Computed values

transition-state theory on rev-vdW-DF2//r²SCAN+rVV10 (no better than guessing on published processes) predicts that the initial uptake of AlCl3 after the inhibitor aniline (100 Pa; a layer with a one-molecule gap in each cell wherever it stays) on bare Ru(0001) versus amorphous SiO2 with 4.1 OH per nm² (precursor at 10 Pa) (remark: this method missed its lab check on sticking probabilities; first steps on ideal surfaces, not a film's selectivity; one patch of a glass that a learned potential made; the reference surface relaxed to a lower form; the slab has a lower form; this approach missed its lab check on selectivity; uptake on Ru(0001) may be too high; uptake on SiO2 may be too high) has a log10 of the uptake rate on Ru(0001) over that on SiO2 (150 °C) of 0.0, a log10 of the uptake rate on Ru(0001) over that on SiO2 (250 °C) of 0.0 and a log10 of the uptake rate on Ru(0001) over that on SiO2 (350 °C) of 0.0.